{"compound": "bare hexagonal La2O3(0001)", "system": "surface O atom (bonded to O and 3 La; 1.4 Å below the adsorbate-free surface's top heavy atom) beside reacted F2 (split into 2 × F (on La)), coverage 0.83 per nm²", "method": "r2SCAN ΔSCF on r2SCAN+rVV10 geometries", "remark": "its lab check passed, but had no case like this; the substrate's O line converged slowly; other products may be lower; a little less sure, as it converged slowly", "core-level O 1s binding-energy shift (relative to the substrate's own line) [eV]": 3.04, "final-state (screening) part of the O 1s shift (relative to the substrate's own line) [eV]": 0.42}
{"compound": "the reaction CH3CH2OH* → CH3CH2O* + H* on Ru(0001) precovered with 2.9 tmm per nm²", "system": "1.02 nm² cell, tmm: trimethylenemethane", "method": "harmonic transition-state theory on rev-vdW-DF2", "remark": "this method missed its lab check on clean surfaces' barriers", "log10 of the forward rate constant in s⁻¹ (200 °C)": 5.7, "log10 of the forward rate constant in s⁻¹ (300 °C)": 6.7, "log10 of the forward rate constant in s⁻¹ (400 °C)": 7.4, "log10 of the backward rate constant in s⁻¹ (300 °C, per site at unit coverages)": 4.2, "log10 of the reaction probability per collision from the gas (300 °C, if the layer doesn't block it)": -6.4}
{"compound": "rutile-phase GeO2 (space group P42/mnm) with 4.17% of the Ge atoms replaced by Ta (1.5×10²¹ cm⁻³)", "system": "periodic dopants in charge state q = 0, undoped lattice parameters from r2SCAN, w/o SOC", "method": "LAK on r2SCAN geometries", "remark": "not checked against measurements", "mean energy of the second-lowest minority-spin Ta d level in the conduction band (above the valence band edge) [eV]": 5.81, "bottom of the second-lowest minority-spin Ta d level in the conduction band (above the valence band edge) [eV]": 5.64, "top of the second-lowest minority-spin Ta d level in the conduction band (above the valence band edge) [eV]": 5.88, "filling of the second-lowest minority-spin Ta d level in the conduction band [%]": 0.0, "share on Ta of the second-lowest minority-spin Ta d level in the conduction band [%]": 72}
{"compound": "surface-hydroxylated α-Al2O3(0001) with 15.3 OH_br per nm²", "system": "etch step *Al + *OH + HF(g) + H2O(g) → *Al-F + H2O(g) + H2O(g) (HF turning OH into H2O, with H2O as the proton's relay), cell area 1.37 nm²", "method": "r2SCAN+rVV10", "remark": "not checked against measurements; a better way to the gas may need less; a lower path may exist; a surface atom is also pulled from its site", "overall barrier (largest rise from any state to a later one, desorption included) [eV]": 3.30}
{"compound": "RuF5* → RuF4* + F* on Al-terminated RuAl(100) with 14.9 Al/nm² preadsorbed", "system": "A = 1.07 nm²", "method": "r2SCAN+rVV10//rev-vdW-DF2", "remark": "the same calculation in rev-vdW-DF2 missed its lab check on clean surfaces' barriers; the surface itself rearranges; it may split as it lands; the layer is metastable; further bonds break past the saddle", "activation barrier from the adsorbed reactant [eV]": 0.01}
{"compound": "bimolecular gas-phase exchange HfHI3 + BH3 → HfH2I2 + BH2I", "method": "collision-limit rate theory on PBE0-D3(BJ)//ωB97X-D3(BJ)", "remark": "not checked against measurements; no saddle was found, and the real rate may be far lower; the pair may be trapped as a complex", "log10 of an upper bound on the rate constant in cm³ molecule⁻¹ s⁻¹ (100 °C, high-pressure limit)": -25.3, "log10 of an upper bound on the rate constant in cm³ molecule⁻¹ s⁻¹ (200 °C, high-pressure limit)": -21.5, "log10 of an upper bound on the rate constant in cm³ molecule⁻¹ s⁻¹ (300 °C, high-pressure limit)": -19.1, "log10 of an upper bound on the rate constant in cm³ molecule⁻¹ s⁻¹ (400 °C, high-pressure limit)": -17.3}
{"compound": "OH-terminated α-cristobalite SiO2(101) with 4.9 single Si-OH groups per nm²", "system": "band of the symmetric C-H stretch of CH3 bonded to N (4 modes per cell) at the reacting site after the step O-SiMe3* + SiH(NMe2)3 → O-SiH(NMe2)2* + SiMe3(NMe2) (earlier: SiMe3(NMe2) binds at O-H and loses NMe2 as HNMe2), simulation cell of 1.6 nm²", "method": "PBEsol", "remark": "such values missed their lab check in r2SCAN+rVV10; the product may have lower forms", "harmonic wavenumber (intensity-weighted mean) [cm-1]": 2900}
{"compound": "bare anatase TiO2(101)", "system": "band of the Mo-O stretch of O bonded to Mo and two Ti (mixed with the symmetric Mo-O stretch of O bonded to Mo and Ti; one mode per cell) at the reacting site after the step MoO2Cl* → MoO2* + Cl* (earlier: MoO2Cl2 dissociates at its bond to Cl), 1.2 nm² cell", "method": "PBEsol", "remark": "such values missed their lab check in r2SCAN+rVV10; the product may have lower forms; less sure, as it couples to atoms that were held", "harmonic wavenumber [cm-1]": 701}
{"compound": "F loss from MoF6* to give MoF5* and F* on the Si-terminated (112) facet of tetragonal-phase MoSi2 already carrying 6.5 Cl adatoms per nm²", "system": "A = 1.24 nm²", "method": "rev-vdW-DF2", "remark": "the surface itself rearranges; the layer rearranges into a higher form than its reference, and a lower one may exist; may include a further rebuilding of the surface", "Mo-F distance in the transition state (breaking bond) [Å]": 2.91, "magnitude of the transition state's imaginary frequency (rigid slab) [cm-1]": 40, "net Bader charge on the adsorbate in the transition state [e]": -1.05, "zero-point correction to the forward barrier [eV]": 0.00}
{"compound": "4H-carborundum", "space_group": "P63mc", "system": "defect pair of aluminum at the silicon position and a vacancy on the silicon sublattice, at the h site of Si and the k site of Si, spin moment 2 μB in charge state -1 and 3 μB in charge state -2", "method": "r²SCAN", "remark": "the same atoms are lower as another defect; the spin is unsure; may be a broken-symmetry spin state; the pair isn't bound at some charges; this method missed its lab check", "transition level above valence band (-1/-2) [eV]": 1.30, "transition level below conduction band (-1/-2) [eV]": 1.31}
{"compound": "4-atom Co nanocluster on the clean (10-10) face of wurtzite-type ZnO", "system": "not reacted with the substrate", "method": "rev-vdW-DF2", "remark": "the same calculation in r2SCAN+rVV10 missed its lab check; rests on an intact structure that is metastable against reacting with the surface; the flat form isn't level", "energy of the heaped or upright form less the flat-lying form [eV]": 0.05}
{"compound": "XeF2 on the hydroxylated (001) facet of monoclinic-phase HfO2 bearing 7.6 bridging OH nm⁻²", "system": "coverage 0.95 per nm², reacted: split into Xe (unbound) and 2 × F (on Hf), 2 Xe-F bonds opened", "method": "r2SCAN+rVV10", "remark": "not checked against measurements; other products may be lower", "reactive adsorption energy from the gas (negative if exothermic) [eV]": -1.86}
{"compound": "reaction SiH3Cl* → SiH3* + Cl* on Ru/Si-terminated CsCl-type RuSi(110) precovered with 14.4 Si per nm²", "system": "A = 0.97 nm²", "method": "harmonic transition-state theory on optB88-vdW//rev-vdW-DF2", "remark": "the same calculation in rev-vdW-DF2 missed its lab check on clean surfaces' barriers", "log10 of the forward rate constant in s⁻¹ (200 °C)": 2.5, "log10 of the forward rate constant in s⁻¹ (300 °C)": 4.2, "log10 of the forward rate constant in s⁻¹ (400 °C)": 5.3, "log10 of the reaction probability per collision from the gas (300 °C)": -7.7}
{"compound": "(2×1)-reconstructed Si(100) surface with one H per dimer atom, to which 5.1 HF per nm² are then added", "system": "recoil ejection of SiF3 from the surface, outward momentum normal to the surface imparted to the entire SiF3 moiety, attached via 1 Si–Si bond with its Si lying 1.48 Å beneath the topmost atom, 1.18 nm² simulation cell, 0 K", "method": "HSE06 on r2SCAN geometries", "remark": "the same calculation in r2SCAN missed its lab check on differences between elements' cohesive energies", "frozen-atom removal energy (to take neutral SiF3 far away with every atom frozen) [eV]": 3.21}
{"compound": "β-trisilicon tetranitride", "system": "boron at the silicon position, charge q = 0, spin moment 1 μB, orientationally averaged", "method": "r2SCAN + T-matrix and Boltzmann transport", "remark": "this method missed its lab check; leaves out scattering by the defect's spin or reorientation; this method makes the pure crystal's conductivity far too high; a defect's relative effect may be much too large", "threshold defect concentration (lowering the lattice thermal conductivity at 300 K by 10%) [cm⁻³]": 2.4e+19, "threshold defect concentration (lowering the lattice thermal conductivity at 300 K by 50%) [cm⁻³]": 4.4e+20}
{"compound": "adsorbate-free Pd(111)", "system": "surface Pd atom (bonded to H and 9 Pd; level with the adsorbate-free surface's top heavy atom; one of 8 alike) beside reacted Si2H6 (split into 2 × SiH (on Pd) and 4 × H (on Pd)), adsorbed at an areal density of 0.95/nm²", "method": "r2SCAN ΔSCF on r2SCAN+rVV10 geometries", "remark": "its lab check passed, but had no case like this; other products may be lower", "core-level Pd 3d5/2 binding energy (from the Fermi level, calibrated to one measured line) [eV]": 335.11, "core-level Pd 3d5/2 binding-energy shift (relative to the substrate's own line) [eV]": 0.03, "initial-state part of the Pd 3d5/2 shift (relative to the substrate's own line) [eV]": -0.26, "final-state (screening) part of the Pd 3d5/2 shift (relative to the substrate's own line) [eV]": 0.29}